1. monoclinic ZrO2, substitutional carbon on the oxygen site, charge +1, spin 1/2, on the O site with 3 Zr at a mean 2.09 Å, about C1 symmetry, nucleus: O with 1 C at 1.38 Å and 3 Zr at 2.13 to 2.80 Å, 1.38 Å from the atom with the most spin: DD-PBE0 on HSE06 geometries (remark: this charge is never the stable one) isotropic part of the ¹⁷O hyperfine tensor -13.1 MHz, oxygen-17 anisotropic hyperfine constant b, defined by A∥ = a + 2b -20.2 MHz, ¹⁷O quadrupolar coupling constant C_Q -7.36 MHz, atomic spin population (Voronoi partitioning) 0.120 electrons
2. hafnon (HfSiO4), substitutional nitrogen on the oxygen site, charge +2, spin 1/2, about C1 symmetry, nucleus: O with 1 N at 1.41 Å, 1 Si at 1.77 Å and 2 Hf at 2.46 to 2.49 Å, 1.41 Å from the atom with the most spin: PBEsol on HSE06 geometries (remark: a lower, rearranged state exists) isotropic part of the ¹⁷O hyperfine tensor -12.3 MHz, oxygen-17 anisotropic hyperfine constant b, defined by A∥ = a + 2b -14.2 MHz, ¹⁷O quadrupolar coupling constant C_Q -11.9 MHz, atomic spin population (Voronoi partitioning) 0.075 electrons
3. alpha-quartz SiO2, complex formed by a silicon vacancy and an oxygen vacancy, charge +1, spin 1/2, about C1 symmetry, nucleus: O with 2 Si at 1.71 to 1.72 Å, part of the defect, 2.93 Å from the atom with the most spin: r²SCAN on HSE06 geometries (remark: this charge is never the stable one; in a test radical the isotropic part was over 25% off the all-electron value) isotropic part of the ¹⁷O hyperfine tensor -2.58 MHz, oxygen-17 anisotropic hyperfine constant b, defined by A∥ = a + 2b -2.02 MHz
4. ZnGaInO4 in P2/m, complex formed by a fluorine interstitial defect and substitutional fluorine on the oxygen site, Ga and Zn ordered in rows, charge +1, spin 1/2, on the O site with 2 Ga and 2 Zn at a mean 1.99 Å, about C1 symmetry, nucleus: O with 1 Ga at 1.81 Å and 2 Zn at 2.11 to 2.13 Å, with the most spin: r²SCAN on HSE06 geometries (remark: in a test radical the isotropic part was over 25% off the all-electron value) isotropic part of the ¹⁷O hyperfine tensor -72.5 MHz, oxygen-17 anisotropic hyperfine constant b, defined by A∥ = a + 2b -73.3 MHz
5. baddeleyite-type HfO2, complex formed by an oxygen self-interstitial and substitutional silicon on the hafnium site, charge -1, spin 1/2, about C1 symmetry, nucleus: O with 1 Si at 1.63 Å and 1 Hf at 2.23 Å, part of the defect, 1.98 Å from the atom with the most spin: PBEsol on HSE06 geometries (remark: this charge is never the stable one) isotropic part of the ¹⁷O hyperfine tensor -64.1 MHz, oxygen-17 anisotropic hyperfine constant b, defined by A∥ = a + 2b -71.6 MHz, ¹⁷O quadrupolar coupling constant C_Q -5.56 MHz, atomic spin population (Voronoi partitioning) 0.433 electrons
6. ZnO, substitutional copper on the zinc site, charge 0, spin 1/2, about Cs symmetry, nucleus: O with 3 Zn at 1.96 to 1.98 Å and 1 Cu at 1.99 Å, 1.99 Å from the atom with the most spin, mean of 2 alike: PBEsol on HSE06 geometries (remark: not a gapped ground state in this method; its structure isn't quite that of the measured centre) isotropic part of the ¹⁷O hyperfine tensor -6.24 MHz, oxygen-17 anisotropic hyperfine constant b, defined by A∥ = a + 2b -7.93 MHz, atomic spin population (Voronoi partitioning) 0.054 electrons
7. ZrSiO4 in I41/amd, vacancy of Zr, charge +1, spin 1/2, about C1 symmetry, nucleus: O with 1 Si at 1.60 Å and 2 Zr at 2.15 to 2.30 Å, 2.76 Å from the atom with the most spin: r²SCAN on HSE06 geometries (remark: the state is in doubt; in a test radical the isotropic part was over 25% off the all-electron value) isotropic part of the ¹⁷O hyperfine tensor -2.49 MHz, oxygen-17 anisotropic hyperfine constant b, defined by A∥ = a + 2b -5.74 MHz
8. beta-Ga2O3, complex formed by a gallium vacancy and substitutional titanium on the gallium site, charge 0, spin 1, on the Ga site with 4 O at a mean 1.84 Å and the Ga site with 4 O at a mean 1.84 Å, about C2h symmetry, nucleus: O with 4 Ga at 1.88 to 2.10 Å, 2.74 Å from the atom with the most spin, mean of 4 alike: DFT-HSE06 isotropic part of the ¹⁷O hyperfine tensor -2.12 MHz, oxygen-17 anisotropic hyperfine constant b, defined by A∥ = a + 2b -2.34 MHz, ¹⁷O quadrupolar coupling constant C_Q -2.30 MHz, η_Q 0.39, atomic spin population (Voronoi partitioning) 0.024 electrons, PAW-sphere s spin population of the atom 0.001 electrons
9. ZrHfO4 in Pc, substitutional antimony on the hafnium site, polar orthorhombic phase, Hf and Zr in alternate (001) planes, charge -2, spin 1/2, about C1 symmetry, nucleus: O with 2 Zr at 2.00 to 2.23 Å and 1 Hf at 2.11 Å, 2.23 Å from the atom with the most spin: r²SCAN on HSE06 geometries (remark: this charge is never the stable one; a lower, rearranged state exists; in a test radical the isotropic part was over 25% off the all-electron value) isotropic part of the ¹⁷O hyperfine tensor -14.8 MHz, oxygen-17 anisotropic hyperfine constant b, defined by A∥ = a + 2b -3.60 MHz
10. hexagonal La2O3 in P-3m1, oxygen vacancy, charge -1, spin 1/2, on the O site with 6 La at a mean 2.73 Å, about C3v symmetry, nucleus: O with 4 La at 2.35 to 2.45 Å, 4.63 Å from the atom with the most spin, mean of 3 alike: DFT-HSE06 (remark: this charge is never the stable one; the defect's images may have set the spin's place) isotropic part of the ¹⁷O hyperfine tensor -1.89 MHz, oxygen-17 anisotropic hyperfine constant b, defined by A∥ = a + 2b -0.21 MHz, ¹⁷O quadrupolar coupling constant C_Q -0.47 MHz, η_Q 0.51, atomic spin population (Voronoi partitioning) 0.003 electrons
11. sapphire (Al2O3), complex formed by a hydrogen interstitial defect and a hydrogen interstitial defect, charge +1, spin 1/2, about C1 symmetry, nucleus: O with 1 H at 1.06 Å and 4 Al at 1.91 to 2.15 Å, 2.14 Å from the atom with the most spin: DFT-HSE06 (remark: this charge is never the stable one) isotropic part of the ¹⁷O hyperfine tensor -49.8 MHz, oxygen-17 anisotropic hyperfine constant b, defined by A∥ = a + 2b -19.1 MHz, ¹⁷O quadrupolar coupling constant C_Q -4.64 MHz, η_Q 0.48, atomic spin population (Voronoi partitioning) 0.104 electrons, PAW-sphere s spin population of the atom 0.006 electrons
12. sinoite (Si2N2O), oxygen on the nitrogen site, charge -2, spin 1/2, about C1 symmetry, nucleus: O with 2 Si at 1.60 to 1.66 Å, 1.66 Å from the atom with the most spin: r²SCAN on HSE06 geometries (remark: this charge is never the stable one; in a test radical the isotropic part was over 25% off the all-electron value) isotropic part of the ¹⁷O hyperfine tensor -31.8 MHz, oxygen-17 anisotropic hyperfine constant b, defined by A∥ = a + 2b -4.32 MHz
13. bixbyite In2O3, substitutional ruthenium on the indium site, charge +2, spin 3/2, on the In site with 6 O at a mean 2.18 Å, about S6 symmetry, nucleus: O with 4 In at 2.10 to 2.26 Å, 4.04 Å from the atom with the most spin, mean of 6 alike: PBEsol on HSE06 geometries isotropic part of the ¹⁷O hyperfine tensor -2.56 MHz, oxygen-17 anisotropic hyperfine constant b, defined by A∥ = a + 2b -0.92 MHz, ¹⁷O quadrupolar coupling constant C_Q -1.55 MHz, atomic spin population (Voronoi partitioning) 0.033 electrons
14. 4H-SiC in P63mc, Cl on C's site next to interstitial O, 4H polytype, charge 0, spin 1/2, on the quasi-cubic site of C, about Cs symmetry, nucleus: O with 3 Si at 1.68 to 1.99 Å, part of the defect, 3.91 Å from the atom with the most spin: r²SCAN on HSE06 geometries (remark: in a test radical the isotropic part was over 25% off the all-electron value) isotropic part of the ¹⁷O hyperfine tensor -2.33 MHz, oxygen-17 anisotropic hyperfine constant b, defined by A∥ = a + 2b -0.18 MHz